Calculated properties

CrN3Ti2(110) surface [I4/mmm]; DFT-r2SCAN; γ_surf 1.31 J/m²
HfMo7(22-1) surface [C2/m]; DFT-r2SCAN; γ_surf 3.14 J/m²